First-principles data

Formula, Symmetry, System, experiment, Theory, Remark, E_surf [J/m²]
L11 PtCu, R-3m, "(11-20) surface, 5.5 Å film", -, DFT-PBE, -, 1.87
In2AgSn, P4/mmm, "(110) surface, 7.0 Å film", -, DFT-PBE, -, 0.38
C40 chromium disilicide, -, "(0001) surface plane, 4.2 Å slab", -, DFT-PBEsol, doubtful: it includes the strain energy of another functional's geometry, 2.24
GeSi₂C₂Sn, I4̄m2, "(100) surface plane, 3.5 Å slab", -, DFT (r2SCAN), doubtful: it includes the strain energy of another functional's geometry, 0.91
wolframite-type zinc tungstate, -, "(001) surface plane, 10.0 Å slab", -, DFT-PBE, -, 0.80
VMoN2, P-6m2, "(11-20) surface, 7.1 Å film", -, DFT-PBEsol, -, 2.43
Cd₃In, R3̄m, "(101̄0) surface plane, 4.8 Å slab", -, DFT-PBE, -, 0.39
Ge₃C, P3m1, "(112̄0) surface plane, 7.2 Å slab", -, PET-OMat-S (machine-learned potential), -, 0.41
ordered Cd₀.₅Hg₀.₅Te, P3m1, "(112̄0) surface plane, 9.2 Å slab", -, DFT (LDA), doubtful: it includes the strain energy of another functional's geometry, 0.26
w-BN, P63mc, "(10-10) surface, 4.4 Å film", -, DFT (LDA), doubtful: it includes the strain energy of another functional's geometry, 0.46
CoAg, R-3m, "(11-20) surface, 9.5 Å film", -, DFT-PBE, -, 1.01
InGa₂As₃, Imm2, "(100) surface plane, 8.1 Å slab", -, DFT-PBE, doubtful: the cell isn't fully relaxed, 0.49
CrSi2-type tantalum digermanide, -, "(0001) surface plane, 9.0 Å slab", -, DFT (r2SCAN), doubtful: it includes the strain energy of another functional's geometry, 1.89
NbCo₂Al, P4/mmm, "(110) surface plane, 4.0 Å slab", -, DFT-PBE, -, 2.08
Pt₂Bi₃Sb, R3̄, "(0001) surface plane, 11.9 Å slab", -, DFT-PBEsol, -, 1.04
Cs₂NiO₂, I4/mmm, "(110) surface plane, 9.2 Å slab", -, PBE+U, doubtful: it includes the strain energy of another functional's geometry, 0.17
cubic gallium arsenide, -, "(110) surface plane, 16.3 Å slab", "surface energy 0.87 J/m² ((110) face, fracture energy, fracture experiments)", DFT-PBE, -, 0.57
Ta₂WMo₂, Fmmm, "(010) surface plane, 6.8 Å slab", -, DFT-PBEsol, -, 3.09
TiMoN2, P-6m2, "(11-20) surface, 7.1 Å film", -, DFT-PBE, doubtful: it includes the strain energy of another functional's geometry, 2.58
AgHF₂ (silver bifluoride), R3̄m, "(101̄0) surface plane, 5.6 Å slab", -, PBE+D4, doubtful: it includes the strain energy of another functional's geometry, 0.34
CoCu₃, Pm3̄m, "(111) surface plane, 6.1 Å slab", -, PW91, doubtful: it includes the strain energy of another functional's geometry, 1.46
δ-titanium nitride, -, "(001) surface plane, 18.9 Å slab", -, DFT (LDA), doubtful: it includes the strain energy of another functional's geometry, 1.73
chalcopyrite cadmium silicon arsenide, -, "(110) surface plane, 6.3 Å slab", -, DFT (LDA), -, 0.75
ordered InAs₀.₅Sb₀.₅, P3m1, "(112̄0) surface plane, 8.9 Å slab", -, PBE+D3(BJ), -, 0.48